Computed values

HSE06 on r²SCAN geometries gives interstitial Ni at the core of the pure-edge Lomer dislocation with Ga core atoms in gallium arsenide (space group No. 216) (Burgers vector 1/2⟨110⟩, line along ⟨110⟩, glide plane (001), core structure: 5/7 ring, one defect per 16.0 Å of line) (remark: the same calculation in r2SCAN missed its lab check in Si; may be much too strong, as the cell's other dislocations add to the shear; includes the potential of a charged line, which depends on the cell; the crystal between the cell's cores is strongly sheared) an E$_{bind}$ to the dislocation, positive when bound, E$_F$ at 47% of E$_g$ from the valence band maximum, q$_{core}$ = +1 and q$_{bulk}$ = 0 of 0.66 eV and a defect–dislocation interaction energy at defect charge q = +1, with attraction counted as positive of 0.70 eV.
r2SCAN predicts that interstitial O at the C core of the basal 30° Shockley partial in SiC (space group P63mc) (4H polytype, Burgers vector 1/3⟨1-100⟩, line along ⟨11-20⟩, glide plane (0001), core structure: glide set, with its core atoms paired along the line, one defect per 12.3 Å of line) (remark: this method missed its lab check in Si; the core shifts or is rebuilt, so it depends on the defects' spacing) has a defect–dislocation interaction energy, attraction counted as positive, Fermi energy 0.44 eV above the valence band edge of 3.65 eV and a defect–dislocation interaction energy, attraction counted as positive, Fermi energy 1.85 eV above the valence band edge of 3.29 eV.
dielectric-dependent r²SCAN hybrid on r²SCAN geometries gives substitutional Ti on the Si site at a perfect 60° dislocation in silicon (space group No. 227) (Burgers vector 1/2⟨110⟩, line along ⟨110⟩, glide plane (111), core structure: glide set, with a 5/7 ring and its core atoms paired along the line, one defect per 15.4 Å of line) (remark: the same calculation in r2SCAN missed its lab check) a defect–dislocation interaction energy at defect charge q = 0, with attraction counted as positive of 1.50 eV.